Calculated properties

Compound  Symmetry  Functional  Volume [Å³/atom]
Mo4Se2TeS5  Cm  optB88-vdW  20.9